* GaMe3 adsorbed on a free monolayer of h-BN, molecular adsorption, coverage 0.74 nm⁻²: r2SCAN+rVV10 adsorption-induced deformation energy of the surface 0.03 eV, adsorbate preparation energy 0.04 eV, interaction energy (E<sub>int</sub>) of the distorted fragments, adsorbate and surface -0.60 eV, nonlocal dispersion contribution to the adsorption energy -0.31 eV
* a-InGaZnO<sub>4</sub> cooled at a rate of 3 × 10¹² K/s, H atom (neighbours In at 2.02 Å (which has 4 O), In at 2.13 Å (5 O), In at 2.21 Å (5 O); nearest O at 2.83 and 2.85 Å) at an O vacancy holding one H (charge +1; as H on metal; the missing O was bonded to 3 In; nearest metals In at 2.1 Å, In at 2.1 Å, In at 2.2 Å, Zn at 2.9 Å and Ga at 3.4 Å): HSE06 on r2SCAN geometries (remark: such values missed their lab check, which had only other elements; a learned potential made the glass) ²H NMR quadrupolar coupling parameter C_Q -0.029 MHz, EFG asymmetry parameter η 0.48
* Br2 adsorbed on bare anatase TiO2(101), coverage 0.86 per nm², intact: r2SCAN+rVV10 Q<sub>Bader</sub>(adsorbate), net 0.04 e, E<sub>vac</sub>(after adsorption) − E<sub>vac</sub>(before adsorption) -0.27 eV
* NaCl-type MgO with 2 Be substituted for Mg per 16 formula units, (001) thin film with -1% in-plane biaxial strain, single quasirandom configuration, P1 space group: r2SCAN+rVV10 (remark: not checked against measurements) total-energy difference (strained minus stress-free cell) 3.4 meV per formula unit, average in-plane normal stress (positive in tension) -3.0 GPa
* bare Si(100) slab with p(2×2) dimer buckling, Cl atom (bonded to P; one of 3 alike) of intact adsorbed PCl3, adsorbate coverage of 0.85 per nm²: PBEsol ΔSCF on r2SCAN+rVV10 geometries (remark: not checked against measurements; at best metastable, as a reacted form is lower; less sure, as electrons probably drifted into a level that the hole pulls down) Cl 2p3/2 core-electron binding energy shift (ΔCEBE) relative to Cl bound to P in an isolated PCl<sub>3</sub> molecule -1.34 eV
* methylated a-SiO<sub>2</sub> representing SiOCH, with surface densities of 2.8 nm⁻² for Si-CH<sub>3</sub> and 1.4 nm⁻² for OH, reaction O-H* + Ru(EtCp)2 → O-Ru(EtCp)* + EtCpH (Ru(EtCp)2 = bis(ethylcyclopentadienyl)ruthenium) at a full inhibitor layer of butylphosphonic acid (bound by BuPO3H2 + OH* → PC4H10O3* + H2O; 0.7 per nm²), 1.45 nm² supercell, gas pressure 10 Pa: transition-state theory on ωB97M-V//r2SCAN+rVV10 (remark: not checked against measurements; one patch of a glass that a learned potential made; the slab may have a lower form; with estimated vibrations) log10(k/s⁻¹) from the adsorbed state at 250 °C -14.2
* gas-phase dissociation Zr(OMe)2⁻ → Zr(OMe)⁻ + OCH3: ωB97M-V//ωB97X-D3(BJ) (remark: not checked against measurements) fragmentation energy at 0 K 5.15 eV
* gas-phase reaction Ge(dmap)2 → Ge(dmap) + dmap, dmap: 1-dimethylamino-2-propoxo: ωB97M-V//PBE0-D3(BJ) (remark: not checked against measurements) bond dissociation enthalpy at 298 K 404.8 kJ/mol, Gibbs free energy change of the reaction at 298 K and 1 bar 337 kJ/mol, Gibbs free energy change of the reaction at 500 K and 1 bar 290 kJ/mol, Gibbs free energy change of the reaction at 700 K and 1 bar 243 kJ/mol
* ZrCp(NMe2)3 adsorbed on Si0.5Ge0.5(100)-(2×1), with one Cl on each dimer atom, molecular adsorption, coverage 0.82 nm⁻²: rev-vdW-DF2//r2SCAN+rVV10 (remark: not checked against measurements; the gap nearly closes, so it's sensitive to the cell and method; one random arrangement of the alloy) adsorption energy, defined as E(adsorbate/surface) − E(surface) − E(free adsorbate) -0.57 eV
* SiO2 on Si0.75Ge0.25(001) strained to Si, Si dangling bond (backed by two Si and one Ge, a centre of the Pb family) near the interface, 0.9 Å into the Si0.75Ge0.25 from interface 1, total charge 0, reaction: Si• + NH3 → Si-NH2 + H: HISS + transition-state theory with a kT/h prefactor (remark: one path at one site in one model; the bonds that change differ from those named; the released atom ends up bonded, not free; may include a change elsewhere in the stack; the products have a lower arrangement; not checked against measurements) log10 of the ZPE-corrected reverse rate constant in s⁻¹ at 125 °C 4.1, log10 of the ZPE-corrected reverse rate constant in s⁻¹ at 400 °C 7.9
* 3C-SiC crystal (F-43m) with 1.8×10²¹ nitrogen atoms per cubic centimeter incorporated on 3.7% of its silicon sites, without spin-orbit coupling, r2SCAN cell size and shape kept as before doping, periodically spaced neutral dopants, local point group 3m: LAK on r2SCAN geometries (remark: not checked against measurements; the valence band edge is ill-defined) theoretical mean energy of the minority-spin in-gap impurity band above the valence band maximum 0.33 eV, theoretical offset from the valence band maximum to the lower edge of the minority-spin in-gap dopant band -0.29 eV, theoretical upper limit of the minority-spin band of impurity gap states above the valence-band maximum (VBM) 0.73 eV, percentage occupancy of the spin-down (minority) impurity band in the gap 100 %, proportion of the impurity-induced minority-spin gap states residing on nitrogen 22 %, fraction of the minority-spin in-gap impurity band localized on the nearest neighbors of N 27 %
* gaseous RuI(CO)4⁺, singlet, cation of: tetracarbonyliodoruthenium: ωB97X-D3(BJ) zero-point energy 0.960 eV
* amorphous In-Ga-Zn oxide (In:Ga:Zn = 3:2:1), O atom (bonded to 1 In and 2 Ga; 2.70 Å from the defect) at an O vacancy (charge 0; the missing O was bonded to 2 In and 2 Ga; nearest metals In at 1.9 Å, Ga at 2.2 Å, In at 2.3 Å, Ga at 2.4 Å and In at 2.9 Å): HSE06 on r2SCAN geometries (remark: such values missed their lab check; a learned potential made the glass; the sign means little, as η is near 1) NQCC C_Q for ¹⁷O 5.02 MHz
* isolated neutral Ga–Kr atom pair, lowest-energy state found, classical scattering from the repulsive branch, as a function of c.m. collision energy: scalar-relativistic MP2 (remark: not checked against measurements) diffusion cross section at 100 eV 4.16 Å², diffusion cross section at 300 eV 2.50 Å², diffusion cross section at 1000 eV 1.39 Å², diffusion cross section at 3000 eV 0.723 Å²
* amorphous Si3N4 with 4.3 F and 4.3 NH per nm², etch step (*N)SiF3 + H(g) → *NH + SiF3(g) (H• breaking the last Si-N back bond, from the N side; once the site has reacted with 2 HF), at a site with one Si that starts bonded to F at 1.57, F at 1.58, F at 1.58 and N at 1.67 Å, whose 1.67 Å bond breaks, 1.16 nm² cell: HSE06-D3(BJ)//r2SCAN+rVV10 (remark: one patch of a glass that a learned potential made; one site of one small amorphous model; the surface is metastable, as it has a lower form) theoretical band gap of the thin slab before the reaction step, including surface states 5.08 eV, E<sub>HOMO</sub> − E<sub>vac</sub> of the slab before reaction -6.86 eV, vacuum-aligned LUMO level of the starting slab -1.79 eV, theoretical thin-slab band gap including surface states at the transition state 2.77 eV
* sublimation Al3(C4H9O)3Cl6(s) → Al3(C4H9O)3Cl6(g) (C4H9O has SMILES CCCC[O-]), molecular crystal, P-1, Z = 4 (primitive cell), ordered model of the disordered structure: PBE0-D4//rev-vdW-DF2 (remark: the same calculation in rev-vdW-DF2 missed its lab check on differences between like compounds) electronic energy change on sublimation (no vibrational terms) 135.8 kJ/mol, ΔH<sub>sub</sub>(298 K) estimated as ΔE<sub>static</sub> − 2RT 130.9 kJ/mol, dispersion component (D4) of the static energy of sublimation 141.6 kJ/mol